Simulation summary

At the DFT (r2SCAN) level, LaNi2S4 (I41/a) (no spin) (remark: doubtful: the cells may differ in a second way, such as a distortion that only some of them made, so their differences needn't come from the stated change) shows an energy with respect to the ferromagnetically initialized state of 69.00 meV per Ni atom.